hybrid DFT (HSE06) run on Si vacancy with added 2 H near the interface of nitrided SiO2 on 4H-SiC(11-20), distance 2.2 Å from interface 1 into 4H-SiC (remark: one site in one model; the defect moves or rebonds away from this site; includes a wider rearrangement of the stack; not checked against measurements) finished: E_bind(2 H) referenced to free atoms, positive for binding, q = +2 for both initial and final states = 6.18 eV, E_bind(2 H) referenced to free atoms, positive for binding, q = +1 for both initial and final states = 6.47 eV, binding energy (positive if bound) relative to 2 free H atoms (Fermi level at the VBM of 4H-SiC) = 6.18 eV, binding energy (positive if bound) relative to 2 free H atoms (Fermi level at mid-gap of 4H-SiC) = 7.56 eV
DFT (r2SCAN) run on missing O atom with 2 H atoms added, near the boundary of amorphous HfO₂ on amorphous Al₂O₃, at a depth of 0.1 Å in amorphous Al₂O₃ from interface 1 (remark: one site in one model; not checked against measurements) finished: E_bind(2 H) referenced to free atoms, positive for binding, q = 0 for both initial and final states = 6.15 eV, total binding energy with respect to 2 isolated H atoms (positive = stable), Fermi level at the a-HfO₂ conduction band edge = 5.77 eV
hybrid DFT (HSE06) run on a Ga vacancy with added 2 H near the interface of Al2SiO5 on GaN(0001), 3.5 Å into the GaN from interface 1, the Ga face, (0001), of GaN against Al2SiO5 (remark: one site in one model; the defect moves or rebonds away from this site; includes a wider rearrangement of the stack; an unsure charge correction; not checked against measurements) finished: E_bind(2 H) referenced to free atoms, positive for binding, q = +4 for both initial and final states = 7.40 eV, E_bind(2 H) referenced to free atoms, positive for binding, q = +3 for both initial and final states = 7.40 eV, E_bind(2 H) referenced to free atoms, positive for binding, q = +2 for both initial and final states = 7.27 eV, binding energy of 2 H atoms with respect to free atoms, positive for bound, Fermi level at the GaN valence-band edge = 7.58 eV
HISS run on missing O atom with 2 H atoms added, near the boundary of amorphous HfO₂ on amorphous SiO₂, at a depth of 5.5 Å in amorphous HfO₂ from interface 1 (remark: one site in one model; a lower structure may be missing; the passivant doesn't stay bonded at the defect; not checked against measurements) finished: passivation energy gain relative to 2 free H atoms (positive = bound), for the Fermi level at E_V in a-HfO₂ = 12.68 eV, energy released on binding 2 free H atoms, for E_F at mid-gap of amorphous HfO₂ = 6.33 eV